Computed values

r²SCAN run on ScTi₂Tc₄(112̄3) slab (R3̄m) finished: E_surf = 2.77 J/m^2
r²SCAN run on tetraaluminium tricarbide (Al₄C₃) (R3̄c), (011̄8) face (remark: may be polar) finished: E_surf = 1.00 J/m^2
r²SCAN run on Os₂TaSi(211) slab (Fm3̄m) (remark: perhaps lowered by a distortion) finished: E_surf = 1.40 J/m^2
r2SCAN+rVV10 run on TlDyP₂Se₆(102) slab (P2₁) finished: E_surf = 0.40 J/m^2
r2SCAN+rVV10 run on CdHAsTeO₆(101̄) slab (P2₁) (remark: perhaps lowered by a distortion) finished: E_surf = 0.53 J/m^2
PBEsol run on Zr₄C₂PCl₂(0001) slab (P6₃/mmc) finished: E_surf = 0.01 J/m^2
r²SCAN run on Ca₂Sc₃HfO₈(010) slab (Pmn2₁) finished: E_surf = 0.94 J/m^2
r²SCAN run on BeSiAs₂(120) slab (Pna2₁) finished: E_surf = 0.87 J/m^2